Relaxed structures from a DFT study of C on Si's site next to Ti on Si's site in Si3N4 (P63/m)

They can include metastable forms and reference structures, such as a clean host or a free molecule. Learned potentials proposed many of the starting structures, and made any amorphous part.

A periodic cell (CN96Si70Ti), relaxed in HSE06:
168
Lattice="0 -13.173 0 11.4082 -6.5865 0 -3.8027 6.5865 11.6245" pbc="T T T"
Si 11.147 -17.021 0.747
N 8.65 -15.358 0.728
Si 5.354 -14.72 0.716
Si 10.016 -14.293 0.723
N 5.221 -12.966 0.729
N 8.985 -11.191 0.724
Si 7.39 -10.51 0.723
N 4.822 -8.785 0.728
N 7.603 -8.795 0.728
N -0.015 -8.736 0.727
Si 1.591 -8.096 0.73
Si 9.183 -8.104 0.736
Si 6.223 -7.754 0.728
N 1.408 -6.373 0.726
N 9.015 -6.382 0.736
N 5.178 -4.7 0.719
Si 3.634 -3.853 0.709
N 3.868 -2.231 0.667
N 1.352 -11.047 0.78
N 1.018 -1.953 0.779
C 1.811 -0.813 0.832
N 2.135 -13.408 2.055
N 10.371 -17.571 2.193
Si 7.814 -15.843 2.176
N 6.256 -15.116 2.178
N 9.994 -13.354 2.179
Si 5.187 -12.032 2.17
Si 2.176 -11.61 2.175
Si 9.823 -11.631 2.178
N 3.786 -11.003 2.184
N 6.584 -11 2.181
Si 4.008 -9.275 2.182
N 10.024 -8.55 2.189
N 2.433 -8.547 2.182
N 6.205 -6.808 2.183
Si 1.399 -5.414 2.17
Si 8.973 -5.427 2.187
Si 6.009 -5.079 2.17
N 0.013 -4.357 2.152
N 2.785 -4.395 2.16
N 7.599 -4.39 2.182
Si 0.2 -2.649 2.213
N 8.635 -15.354 3.63
Si 5.393 -14.693 3.609
Si 10.026 -14.321 3.622
N 5.185 -12.968 3.627
N 1.365 -11.203 3.64
N 8.986 -11.189 3.633
Si -0.223 -10.488 3.642
Si 7.393 -10.5 3.633
N 0.003 -8.774 3.627
N 4.823 -8.779 3.63
N 7.602 -8.786 3.641
Si 1.593 -8.094 3.63
Si 9.187 -8.103 3.645
Si 6.221 -7.748 3.633
N 1.402 -6.369 3.624
N 9.013 -6.379 3.64
N 5.173 -4.613 3.625
Si 3.587 -3.903 3.605
N 3.787 -2.176 3.599
Si 2.384 -1.182 3.573
N 1 -2.19 3.654
N 2.386 -0.213 5.03
Si 5.177 -12.022 5.082
Si 2.21 -11.659 5.082
N 3.798 -10.98 5.086
N 6.587 -11.007 5.085
Si 4.013 -9.265 5.085
N 2.434 -8.546 5.081
N -1.415 -6.791 5.071
N 6.19 -6.791 5.081
Si 1.381 -5.428 5.081
Si 8.982 -5.428 5.091
Si -1.597 -5.068 5.089
Si 6.009 -5.063 5.077
N -0.006 -4.394 5.09
N 2.783 -4.406 5.073
N 7.602 -4.388 5.087
Si 0.197 -2.683 5.104
Si 7.815 -2.67 5.077
N -1.38 -1.968 5.094
N 6.225 -1.97 5.073
N -1.019 2.176 5.094
N 8.626 -15.346 6.534
N 5.208 -12.973 6.535
N 1.383 -11.216 6.539
N 8.979 -11.178 6.54
Si -0.203 -10.503 6.545
Si 7.388 -10.493 6.539
N 0.01 -8.786 6.529
N 4.836 -8.774 6.53
N 7.602 -8.779 6.543
Si 1.6 -8.103 6.538
Si 9.192 -8.104 6.545
Si -1.372 -7.742 6.524
Si 6.224 -7.737 6.534
N 1.403 -6.377 6.536
N 9.008 -6.382 6.541
N 5.177 -4.622 6.537
Si 3.589 -3.926 6.532
N 1.019 -2.172 6.538
N 3.803 -2.209 6.522
Si 5.392 -1.525 6.527
Si 2.43 -1.162 6.504
N -1.388 -6.754 7.93
Si 5.192 -12.026 7.992
N 3.814 -10.984 7.988
N 6.599 -11.009 7.998
Si 4.037 -9.269 7.989
N 2.469 -8.532 7.98
N 6.198 -6.793 7.99
Si 1.358 -5.436 7.993
Si 6.018 -5.068 7.988
Si -1.591 -5.048 7.989
N -0.002 -4.373 7.998
N 2.785 -4.439 7.995
N 7.609 -4.393 7.992
Si 0.214 -2.661 7.995
Si 7.809 -2.677 7.978
N -1.373 -1.962 7.998
N 6.229 -1.97 7.984
N 2.415 -0.226 7.967
Si -2.419 1.154 7.994
Si 2.229 1.498 7.987
N -1.006 2.154 7.992
N 0.101 -8.869 9.402
N 4.855 -8.781 9.44
N 7.619 -8.792 9.45
Si 1.646 -8.128 9.45
Si 6.239 -7.741 9.443
N 5.194 -4.604 9.445
Si 3.597 -3.923 9.441
N 1.024 -2.181 9.448
N 3.812 -2.21 9.436
Si 5.398 -1.524 9.442
Si 2.435 -1.167 9.433
N 5.223 0.2 9.448
N 1.397 1.899 9.443
Si -0.177 2.614 9.449
N -2.815 4.4 9.445
Si 7.397 -10.51 9.458
N 1.307 -6.404 9.457
N -2.425 -4.667 9.484
Si -2.208 -1.51 9.452
N -2.41 0.212 9.452
Ti -1.308 -7.681 9.587
Si 5.185 -12.022 10.904
N 3.811 -10.982 10.897
N 6.587 -10.995 10.913
Si 4.034 -9.264 10.898
N 2.494 -8.509 10.891
N 6.203 -6.768 10.887
Si 1.374 -5.445 10.917
Si 6.032 -5.04 10.901
N -0.02 -4.409 10.913
N 2.781 -4.426 10.888
N 7.632 -4.345 10.949
Si 0.209 -2.682 10.898
Si 7.822 -2.628 10.91
N -1.371 -1.967 10.901
N 6.233 -1.955 10.911
N 2.424 -0.235 10.892
Si -2.403 1.17 10.905
Si 2.226 1.488 10.906
N -1.004 2.164 10.892
Si -1.636 -5.004 11.004
N -1.712 -6.753 11.297

A periodic cell (CN96Si70Ti, charge +1, net moment 1 μB), relaxed in HSE06:
168
Lattice="0 -13.173 0 11.4082 -6.5865 0 -3.8027 6.5865 11.6245" pbc="T T T"
N 8.635 -15.34 0.734
Ti 5.399 -14.745 0.731
Si 10.037 -14.308 0.737
N 5.237 -12.903 0.729
N 1.346 -11.199 0.728
N 8.962 -11.201 0.736
Si -0.231 -10.484 0.731
Si 7.38 -10.485 0.731
N -0.002 -8.775 0.732
N 4.816 -8.797 0.72
N 7.587 -8.767 0.724
Si 1.592 -8.11 0.722
Si 9.182 -8.102 0.733
Si 6.196 -7.737 0.717
N 1.391 -6.382 0.723
N 9.006 -6.382 0.732
N 5.15 -4.448 0.72
Si 3.477 -3.925 0.722
N 3.45 -2.084 0.727
N 1.047 -2.047 0.731
C 2.237 -1.156 0.73
N 2.318 -13.499 1.987
Si 2.189 -11.723 2.126
N 10.371 -17.573 2.181
Si 7.879 -15.865 2.213
N 10.015 -13.367 2.203
Si 5.189 -11.998 2.199
Si 9.807 -11.638 2.191
N 3.772 -11.015 2.183
N 6.583 -10.98 2.195
Si 4 -9.288 2.174
N 2.431 -8.556 2.171
N 10.027 -8.55 2.179
N 6.145 -6.764 2.155
Si 1.339 -5.44 2.178
Si 8.983 -5.439 2.182
Si 6.002 -5.029 2.174
N -0.008 -4.359 2.156
N 2.756 -4.425 2.186
N 7.606 -4.395 2.175
Si 0.213 -2.639 2.172
N 6.304 -15.166 2.297
N 3.821 -2.202 3.512
Si 2.409 -1.183 3.542
N 5.21 -12.966 3.645
N 1.365 -11.281 3.593
Si -0.204 -10.516 3.626
Si 7.394 -10.485 3.648
N 0.023 -8.797 3.643
N 4.819 -8.776 3.618
N 7.596 -8.766 3.623
Si 1.603 -8.107 3.623
Si 9.191 -8.103 3.635
Si 6.207 -7.73 3.615
N 1.395 -6.381 3.629
N 9.012 -6.378 3.635
N 5.177 -4.608 3.636
Si 3.593 -3.928 3.626
N 1.018 -2.187 3.626
N 8.671 -15.36 3.667
Si 5.422 -14.683 3.68
Si 10.06 -14.327 3.662
N 8.978 -11.2 3.654
N 2.416 -0.231 5.013
Si 5.187 -12.013 5.101
Si 2.219 -11.677 5.053
N 3.801 -10.981 5.081
N 6.591 -10.996 5.1
Si 4.019 -9.266 5.078
N 2.435 -8.557 5.071
N -1.388 -6.798 5.126
N 6.191 -6.79 5.076
Si 1.376 -5.428 5.08
Si 8.99 -5.429 5.087
Si -1.592 -5.073 5.108
Si 6.02 -5.066 5.089
N -0.002 -4.39 5.082
N 2.784 -4.402 5.076
N 7.61 -4.385 5.09
Si 0.206 -2.677 5.082
Si 7.833 -2.67 5.108
N -1.376 -1.969 5.082
N 6.241 -1.965 5.125
N -1.011 2.174 5.084
N 1.381 -11.225 6.51
Si -0.199 -10.508 6.533
N 4.83 -8.765 6.528
N 7.612 -8.786 6.538
Si 1.602 -8.102 6.518
Si 9.2 -8.105 6.538
Si 6.232 -7.743 6.531
N 1.415 -6.377 6.53
N 9.018 -6.379 6.539
N 5.179 -4.619 6.54
Si 3.597 -3.913 6.533
N 1.021 -2.175 6.526
N 3.81 -2.196 6.504
Si 2.425 -1.159 6.501
N 8.632 -15.343 6.568
N 5.208 -12.964 6.552
N 8.983 -11.227 6.571
Si 7.402 -10.504 6.555
N 0.014 -8.789 6.578
Si -1.368 -7.746 6.59
Si 5.399 -1.513 6.564
Si 5.186 -12.014 8.003
N 3.805 -10.974 7.995
N 6.593 -11.002 8.006
Si 4.03 -9.261 7.983
N 2.439 -8.554 7.96
N 6.209 -6.793 7.987
Si 1.384 -5.426 7.982
Si -1.584 -5.09 8.027
Si 6.013 -5.069 7.995
N -0.001 -4.393 7.992
N 2.785 -4.402 7.985
N 7.604 -4.389 8.003
Si 0.214 -2.677 7.984
Si 7.813 -2.676 8.008
N -1.368 -1.969 7.989
N 6.23 -1.968 8.014
N 2.389 -0.21 7.966
Si -2.426 1.156 7.989
Si 2.218 1.516 7.97
N -1.016 2.18 7.991
N -1.379 -6.817 8.075
N 4.867 -8.776 9.426
N 7.627 -8.798 9.45
Si 1.62 -8.097 9.404
Si 6.256 -7.741 9.441
N 1.41 -6.379 9.437
N 5.174 -4.608 9.446
Si 3.59 -3.896 9.439
N 1.016 -2.187 9.443
N 3.792 -2.178 9.444
Si -2.201 -1.522 9.443
Si 2.403 -1.142 9.437
N -2.408 0.204 9.442
N 1.375 1.973 9.425
Si -0.209 2.656 9.442
Si 7.401 -10.516 9.461
Si -1.391 -7.77 9.544
N -2.437 -4.694 9.489
Si 5.388 -1.514 9.458
N 5.206 0.208 9.454
N -2.783 4.4 9.463
N 0.02 -8.791 9.568
N 2.5 -8.579 10.789
Si 5.18 -12.025 10.906
N 3.802 -10.981 10.91
N 6.569 -10.988 10.907
Si 4.076 -9.279 10.878
N 6.211 -6.78 10.898
Si 1.387 -5.411 10.883
Si 6.003 -5.051 10.906
N -0.03 -4.428 10.892
N 2.779 -4.392 10.89
N 7.598 -4.36 10.928
Si 0.197 -2.701 10.89
Si 7.819 -2.639 10.915
N -1.371 -1.969 10.896
N 6.225 -1.963 10.911
N 2.342 -0.178 10.9
Si -2.464 1.146 10.893
Si 2.199 1.557 10.89
N -1.047 2.16 10.883
Si -1.613 -5.136 10.955
N -1.483 -6.912 11.097

A periodic cell (CN96Si70Ti), relaxed in HSE06:
168
Lattice="0 -13.173 0 11.4082 -6.5865 0 -3.8027 6.5865 11.6245" pbc="T T T"
Si 5.357 -14.696 0.612
N 8.577 -15.31 0.677
Si 10.01 -14.305 0.699
N 5.227 -12.979 0.675
N 8.991 -11.196 0.707
Si -0.225 -10.478 0.736
Si 7.394 -10.517 0.698
N -0.025 -8.764 0.728
N 7.626 -8.801 0.721
Si 9.219 -8.119 0.712
Si 6.252 -7.758 0.748
N 1.409 -6.376 0.739
N 9.03 -6.388 0.723
N 5.187 -4.622 0.717
Si 3.595 -3.921 0.723
N 1.026 -2.165 0.737
N 3.78 -2.196 0.677
N 1.363 -11.147 0.76
N 4.824 -8.735 0.752
Si 1.579 -8.102 0.75
Si 2.409 -1.13 0.769
Si 7.792 -15.846 2.138
N 6.201 -15.155 2.087
Si 5.19 -12.033 2.142
N 10.377 -17.573 2.186
N 2.387 -13.368 2.22
N 9.985 -13.371 2.151
Si 2.21 -11.641 2.194
Si 9.817 -11.643 2.163
N 3.81 -10.983 2.18
N 6.588 -11.005 2.156
Si 4.008 -9.261 2.194
N 2.415 -8.562 2.212
N 10.037 -8.559 2.179
N 6.21 -6.793 2.191
Si 1.383 -5.435 2.195
Si 8.985 -5.436 2.177
Si 6.016 -5.07 2.179
N 0.005 -4.392 2.185
N 2.79 -4.416 2.179
N 7.605 -4.391 2.158
Si 0.214 -2.675 2.182
N 8.604 -15.344 3.588
Si 5.389 -14.701 3.578
Si 10.011 -14.325 3.593
N 5.221 -12.975 3.602
N 1.372 -11.195 3.649
N 8.978 -11.188 3.61
Si -0.216 -10.496 3.639
Si 7.389 -10.496 3.61
N -0.014 -8.78 3.645
N 7.597 -8.78 3.628
Si 9.195 -8.11 3.63
Si 6.215 -7.74 3.644
N 9.017 -6.381 3.632
N 5.179 -4.613 3.628
Si 3.59 -3.916 3.637
N 1.017 -2.18 3.642
N 3.796 -2.2 3.614
N 4.8 -8.751 3.658
Si 1.583 -8.112 3.68
N 1.417 -6.387 3.653
Si 2.417 -1.157 3.65
N -1.422 -6.781 5.026
N 6.228 -1.975 5.04
Si 5.184 -12.026 5.061
Si 2.214 -11.655 5.094
N 3.804 -10.978 5.091
N 6.573 -10.987 5.064
Si 3.991 -9.259 5.111
N 6.183 -6.785 5.09
Si 1.387 -5.447 5.114
Si 8.987 -5.43 5.086
Si -1.595 -5.053 5.062
Si 6.016 -5.058 5.083
N 0.006 -4.399 5.091
N 2.789 -4.424 5.093
N 7.609 -4.389 5.07
Si 0.21 -2.678 5.095
Si 7.814 -2.672 5.057
N -1.38 -1.971 5.088
N 2.413 -0.205 5.096
N -1.016 2.177 5.096
N 2.397 -8.57 5.168
N 8.627 -15.335 6.502
N 5.229 -12.976 6.518
N 8.966 -11.146 6.497
Si 7.379 -10.478 6.515
N 7.581 -8.763 6.535
Si 9.185 -8.1 6.538
Si -1.396 -7.715 6.478
Si 6.207 -7.718 6.548
N 9.012 -6.374 6.539
N 5.19 -4.611 6.539
N 1.026 -2.152 6.534
N 3.823 -2.217 6.53
Si 5.416 -1.534 6.517
Si 2.451 -1.172 6.533
N 1.384 -11.207 6.555
Si -0.207 -10.506 6.55
N -0.025 -8.781 6.584
N 4.774 -8.723 6.572
Si 1.554 -8.11 6.645
N 1.425 -6.393 6.581
Si 3.592 -3.932 6.552
N -1.383 -6.685 7.837
Si -1.593 -4.982 7.948
N -0.012 -4.318 7.947
Si 5.206 -12.033 7.976
N 3.817 -10.989 7.989
N 6.59 -10.987 7.979
Si 4.045 -9.284 8.031
N 6.21 -6.767 7.992
Si 1.322 -5.428 8.041
Si 6.04 -5.036 7.988
N 2.777 -4.437 8.001
N 7.634 -4.367 7.984
Si 0.215 -2.628 7.992
Si 7.879 -2.643 8.002
N 6.269 -1.961 7.977
N -1.377 -1.938 7.994
N 2.453 -0.237 7.983
Si -2.417 1.16 7.996
Si 2.239 1.469 7.985
N -0.992 2.157 8.005
N 2.38 -8.644 8.211
Si 7.4 -10.489 9.438
N 0.379 -8.94 9.442
N 4.88 -8.769 9.437
N 7.62 -8.773 9.443
C 1.72 -8.651 9.441
Si 6.261 -7.716 9.436
Ti -1.004 -7.587 9.435
N 1.107 -6.348 9.44
N -2.42 -4.596 9.44
N 5.2 -4.595 9.436
Si 3.596 -3.927 9.438
N 3.828 -2.211 9.439
Si 5.421 -1.532 9.43
N 5.232 0.199 9.434
N 1.402 1.81 9.448
Si -0.137 2.569 9.448
N -2.665 4.421 9.433
N 1.019 -2.133 9.454
Si -2.203 -1.504 9.454
Si 2.455 -1.167 9.451
N -2.397 0.216 9.45
N 2.381 -8.644 10.669
Si 4.045 -9.284 10.843
Si 1.322 -5.428 10.839
Si 5.205 -12.032 10.891
N 3.817 -10.988 10.887
N 6.59 -10.987 10.896
N 6.211 -6.767 10.88
Si -1.592 -4.983 10.932
Si 6.04 -5.036 10.885
N 2.776 -4.437 10.874
N 7.634 -4.368 10.897
N -0.012 -4.318 10.944
Si 0.215 -2.627 10.915
N 6.271 -1.96 10.881
N -1.378 -1.939 10.916
N 2.451 -0.237 10.92
Si -2.416 1.158 10.905
Si 2.239 1.469 10.91
N -0.992 2.155 10.891
Si -3.528 3.942 10.865
N -1.382 -6.687 11.035

A periodic cell (CN96Si70Ti, charge -1, net moment 1 μB), relaxed in HSE06:
168
Lattice="0 -13.173 0 11.4082 -6.5865 0 -3.8027 6.5865 11.6245" pbc="T T T"
N 8.614 -15.339 0.734
Ti 5.345 -14.88 0.731
Si 10.017 -14.32 0.736
N 5.272 -12.894 0.73
N 1.357 -11.203 0.728
N 8.961 -11.201 0.735
Si -0.218 -10.493 0.73
Si 7.369 -10.491 0.732
N -0.006 -8.777 0.727
N 4.816 -8.795 0.718
N 7.586 -8.766 0.729
Si 1.589 -8.106 0.717
Si 9.183 -8.107 0.737
Si 6.194 -7.731 0.718
N 1.385 -6.381 0.721
N 9.015 -6.386 0.733
N 5.146 -4.421 0.722
Si 3.451 -3.824 0.722
N 3.414 -2.124 0.726
N 1.033 -2.041 0.733
C 2.313 -1.213 0.731
N 2.333 -13.499 2.007
Si 2.201 -11.744 2.128
N 10.382 -17.583 2.178
Si 7.84 -15.853 2.224
N 10.008 -13.371 2.201
Si 5.195 -12.03 2.17
Si 9.808 -11.639 2.189
N 3.776 -11.014 2.194
N 6.578 -10.966 2.204
Si 4.002 -9.3 2.171
N 2.435 -8.55 2.163
N 10.025 -8.556 2.184
N 6.144 -6.755 2.154
Si 1.354 -5.431 2.177
Si 8.983 -5.435 2.179
Si 5.994 -5.006 2.167
N -0.008 -4.361 2.159
N 2.764 -4.436 2.193
N 7.612 -4.401 2.176
Si 0.224 -2.635 2.168
N 6.299 -15.208 2.391
Si 2.433 -1.184 3.546
N 1.37 -11.273 3.595
Si -0.198 -10.516 3.621
Si 7.388 -10.481 3.645
N 0.026 -8.797 3.63
N 4.82 -8.769 3.615
N 7.595 -8.76 3.632
Si 1.604 -8.103 3.611
Si 9.191 -8.102 3.635
Si 6.205 -7.721 3.61
N 1.386 -6.381 3.629
N 9.015 -6.378 3.634
N 5.168 -4.623 3.642
Si 3.589 -3.915 3.63
N 1.021 -2.181 3.627
N 3.819 -2.205 3.634
N 8.687 -15.377 3.676
Si 5.419 -14.69 3.707
Si 10.057 -14.333 3.66
N 5.207 -12.962 3.655
N 8.976 -11.196 3.652
N 2.409 -0.223 5.026
Si 5.183 -12.014 5.095
Si 2.218 -11.674 5.055
N 3.8 -10.974 5.089
N 6.589 -10.991 5.103
Si 4.02 -9.262 5.074
N 2.44 -8.547 5.056
N -1.394 -6.794 5.12
N 6.194 -6.788 5.077
Si 1.375 -5.426 5.08
Si 8.988 -5.425 5.082
Si -1.593 -5.07 5.104
Si 6.016 -5.061 5.086
N -0.004 -4.386 5.08
N 2.781 -4.41 5.086
N 7.608 -4.383 5.094
Si 0.212 -2.673 5.077
Si 7.83 -2.664 5.112
N -1.374 -1.967 5.084
N -1.008 2.167 5.079
N 6.249 -1.954 5.165
N 1.38 -11.217 6.512
Si -0.202 -10.503 6.529
N 0.012 -8.786 6.534
N 4.836 -8.765 6.522
N 7.614 -8.784 6.542
Si 1.599 -8.097 6.5
Si 9.201 -8.103 6.537
Si 6.233 -7.741 6.529
N 1.403 -6.373 6.528
N 9.012 -6.379 6.534
N 5.177 -4.62 6.542
Si 3.593 -3.908 6.537
N 1.022 -2.171 6.526
N 3.81 -2.193 6.545
Si 2.429 -1.153 6.505
N 8.638 -15.348 6.574
N 5.204 -12.957 6.559
N 8.983 -11.219 6.567
Si 7.401 -10.502 6.555
Si -1.366 -7.744 6.586
Si 5.399 -1.508 6.584
N 2.446 -8.541 7.921
Si 5.182 -12.008 8.007
N 3.803 -10.969 7.996
N 6.597 -11.003 8.006
Si 4.026 -9.252 7.981
N 6.21 -6.791 7.987
Si 1.38 -5.428 7.991
Si -1.585 -5.088 8.026
Si 6.012 -5.066 7.996
N -0.003 -4.387 7.983
N 2.782 -4.399 7.987
N 7.603 -4.388 8.001
Si 0.217 -2.675 7.983
Si 7.819 -2.672 8.017
N -1.365 -1.963 7.987
N 6.234 -1.964 8.029
N 2.388 -0.204 7.97
Si -2.425 1.157 7.987
Si 2.213 1.522 7.975
N -1.017 2.17 7.98
N -1.39 -6.81 8.063
N 0.016 -8.794 9.444
N 4.884 -8.791 9.417
N 7.632 -8.797 9.448
Si 1.615 -8.104 9.378
Si 6.254 -7.747 9.44
N 1.405 -6.376 9.43
N 5.172 -4.606 9.446
Si 3.584 -3.891 9.444
N 1.015 -2.18 9.442
Si -2.198 -1.519 9.443
Si 2.402 -1.132 9.444
N -2.414 0.204 9.437
N 1.366 1.961 9.422
Si -0.212 2.669 9.437
Si 7.407 -10.516 9.463
Si -1.368 -7.772 9.542
N -2.432 -4.685 9.485
N 3.791 -2.17 9.452
Si 5.388 -1.513 9.469
N 5.209 0.211 9.457
N -2.779 4.402 9.466
N 2.495 -8.621 10.694
Si 5.179 -12.02 10.911
N 3.808 -10.986 10.912
N 6.579 -10.996 10.907
Si 4.035 -9.266 10.868
N 6.205 -6.784 10.896
Si 1.392 -5.443 10.915
Si 6.005 -5.053 10.906
N -0.026 -4.428 10.88
N 2.774 -4.378 10.885
N 7.598 -4.363 10.923
Si 0.2 -2.713 10.889
Si 7.829 -2.636 10.923
N -1.368 -1.964 10.894
N 6.222 -1.97 10.916
N 2.34 -0.169 10.905
Si -2.448 1.154 10.891
Si 2.191 1.581 10.899
N -1.038 2.148 10.874
Si -1.601 -5.157 10.952
N -1.47 -6.912 11.079

A periodic cell (CN96Si70Ti, charge -2), relaxed in HSE06:
168
Lattice="0 -13.173 0 11.4082 -6.5865 0 -3.8027 6.5865 11.6245" pbc="T T T"
Si 5.384 -14.666 0.599
N 8.565 -15.325 0.681
Si 9.99 -14.324 0.705
N 5.251 -12.934 0.694
N 1.362 -11.175 0.744
N 8.982 -11.208 0.725
Si -0.221 -10.498 0.73
Si 7.408 -10.493 0.728
N -0.037 -8.782 0.731
Si 9.226 -8.106 0.712
N 9.029 -6.378 0.723
N 5.18 -4.649 0.714
Si 3.596 -3.924 0.697
N 1.027 -2.164 0.718
N 3.797 -2.199 0.666
Si 2.424 -1.132 0.707
N 7.636 -8.787 0.762
N 4.814 -8.706 0.759
Si 1.558 -8.108 0.755
Si 6.26 -7.756 0.76
N 1.355 -6.395 0.757
Si 7.785 -15.84 2.143
N 6.205 -15.135 2.102
N 10.379 -17.578 2.186
N 2.388 -13.379 2.195
N 9.978 -13.38 2.161
Si 5.188 -12.018 2.156
Si 2.209 -11.656 2.179
Si 9.818 -11.651 2.174
N 3.803 -10.974 2.194
N 6.584 -10.981 2.177
Si 4.001 -9.255 2.194
N 2.407 -8.561 2.21
N 10.043 -8.55 2.18
N 6.217 -6.791 2.204
Si 1.375 -5.431 2.191
Si 8.981 -5.429 2.173
Si 6.012 -5.07 2.175
N 0 -4.386 2.191
N 2.787 -4.416 2.165
N 7.599 -4.388 2.162
Si 0.222 -2.667 2.161
N 8.606 -15.351 3.597
Si 5.393 -14.691 3.58
Si 10.008 -14.33 3.612
N 5.219 -12.965 3.613
N 1.369 -11.203 3.639
N 8.978 -11.198 3.624
Si -0.216 -10.498 3.641
Si 7.393 -10.494 3.629
N -0.014 -8.782 3.644
N 7.6 -8.777 3.643
Si 9.196 -8.105 3.626
N 1.415 -6.38 3.648
N 9.014 -6.378 3.627
N 5.175 -4.616 3.625
Si 3.589 -3.909 3.618
N 1.016 -2.175 3.632
N 3.801 -2.196 3.6
Si 2.42 -1.155 3.624
N 4.798 -8.748 3.658
Si 1.578 -8.106 3.68
Si 6.214 -7.742 3.652
N -1.421 -6.796 5.046
N 6.234 -1.964 5.043
Si 5.178 -12.018 5.07
Si 2.209 -11.657 5.087
N 3.797 -10.973 5.088
N 6.574 -10.988 5.075
Si 3.981 -9.252 5.115
N 6.176 -6.791 5.097
Si 1.387 -5.433 5.103
Si 8.979 -5.427 5.081
Si -1.593 -5.072 5.08
Si 6.015 -5.062 5.081
N 0.001 -4.392 5.078
N 2.785 -4.399 5.074
N 7.604 -4.384 5.061
Si 0.207 -2.673 5.085
Si 7.82 -2.664 5.076
N -1.386 -1.971 5.085
N 2.421 -0.204 5.072
N -1.017 2.173 5.097
N 2.397 -8.552 5.155
N 8.628 -15.336 6.52
N 5.228 -12.965 6.521
N 1.377 -11.235 6.548
N 8.966 -11.176 6.514
Si 7.384 -10.498 6.531
N 7.57 -8.78 6.539
Si 9.165 -8.106 6.53
Si -1.382 -7.719 6.537
N 8.958 -6.393 6.513
N 5.179 -4.621 6.529
Si 3.605 -3.906 6.525
N 3.834 -2.202 6.49
N 1.017 -2.123 6.521
Si 5.423 -1.521 6.519
Si 2.459 -1.169 6.511
Si -0.206 -10.511 6.565
N -0.007 -8.786 6.59
N 4.761 -8.735 6.575
Si 6.188 -7.737 6.555
N 1.45 -6.349 6.565
Si 1.58 -8.081 6.66
N -1.23 -6.688 7.858
N -0.018 -4.265 7.914
Si 5.194 -12.023 7.984
N 3.805 -10.99 7.994
N 6.594 -11.003 7.988
Si 3.954 -9.261 8.034
N 6.183 -6.785 7.998
Si 1.355 -5.329 8.001
Si 6.022 -5.05 7.987
Si -1.561 -5.029 7.961
N 2.794 -4.352 7.976
N 7.6 -4.384 7.953
Si 0.2 -2.588 7.985
Si 7.883 -2.644 8.043
N 6.252 -1.967 7.969
N -1.395 -1.909 7.991
N 2.488 -0.252 7.959
Si -2.471 1.134 7.977
Si 2.241 1.45 7.98
N -1.008 2.041 7.969
N 2.347 -8.604 8.153
Si 7.413 -10.509 9.442
N 0.338 -9.237 9.441
N 4.832 -8.783 9.44
N 7.594 -8.787 9.445
C 1.521 -8.587 9.441
Si 6.212 -7.745 9.442
Ti -0.328 -7.499 9.435
N 1.243 -6.122 9.441
N -2.404 -4.6 9.441
N 5.182 -4.611 9.44
Si 3.602 -3.899 9.439
N 3.837 -2.193 9.439
Si 5.434 -1.523 9.431
Si 2.464 -1.154 9.447
N -2.458 0.206 9.447
N 5.232 0.205 9.436
N 1.378 1.646 9.444
Si -0.181 2.368 9.444
N -2.71 4.37 9.432
N 1.005 -2.089 9.45
Si -2.237 -1.504 9.452
N 2.348 -8.601 10.729
Si 3.953 -9.26 10.847
Si -3.523 3.941 10.822
Si 5.193 -12.021 10.887
N 3.804 -10.99 10.883
N 6.595 -11.003 10.895
N 6.184 -6.786 10.886
Si 1.355 -5.33 10.882
Si 6.022 -5.051 10.893
Si -1.561 -5.028 10.92
N 2.794 -4.352 10.902
N 7.601 -4.385 10.925
Si 0.199 -2.588 10.915
N 6.253 -1.967 10.891
N -1.397 -1.91 10.914
N 2.486 -0.252 10.935
Si -2.47 1.133 10.917
Si 2.241 1.45 10.907
N -1.009 2.041 10.918
N -1.229 -6.689 11.011
N -0.017 -4.265 10.976
